| formula | space group | case | method | result |
|---|---|---|---|---|
| Au4Cu3 | I4/mmm | (100) surface, 4.4 Å film | r²SCAN | mean distance to the nearest neighbour 2.525 Å; distance between the film's outermost nuclei 3.162 Å; shortest distance between two atoms 2.320 Å |
| Co$_{3}$Ir$_{2}$Rh(11-20) surface | P3m1 | film thickness 7.9 Å | HSE | density of states within about 0.2 eV of the Fermi level 0.459 states/eV per atom; spin polarisation near the Fermi level 5.13 %; largest spin moment on one atom 2.310 μB |